Compound	Symmetry	System	Functional	Remark	Surface formation energy [J/m2]
MnCoGe(10-10) surface	P63/mmc, no. 194	t_film = 3.5 Å	HISS	doubtful: it includes the strain energy of another functional's geometry	1.12
RuRh2Pt(110) surface	P4mm, no. 99	t_film = 7.6 Å	PBEsol	-	2.82
CoCu2Al4	R-3m	(11-20) surface, 4.1 Å film	EAM (force field)	-	1.49
AuIn2(311) surface	Fm-3m, no. 225	t_film = 9.9 Å	r2SCAN	-	0.80
CuCo2As2O8	P-1	(001) surface, 12.4 Å film	r2SCAN+rVV10	-	0.65
La2YNi(110) surface	P4mm, no. 99	t_film = 7.4 Å	vdW-DF	doubtful: it includes the strain energy of another functional's geometry	0.95
Y5Fe2(100) surface	C2/c, no. 15	t_film = 7.7 Å	MACE-MPA-0 (machine-learned potential)	-	0.85
BaCa3Ge2(110) surface	Pmc21, no. 26	t_film = 8.6 Å	PBEsol	-	0.70
TaRu3Ge2(101) surface	P4/mmm, no. 123	t_film = 11.4 Å	HSE06	doubtful: it includes the strain energy of another functional's geometry	1.94
Rh2Pt3	I4/mmm	(110) surface, 5.8 Å film	r2SCAN	-	2.26
MoCr	Pm-3m	(110) surface, 10.5 Å film	MACE-MPA-0 (machine-learned potential)	-	2.69
TiNb2CN2(110) surface	I4/mmm, no. 139	t_film = 6.5 Å	PBEsol	-	1.67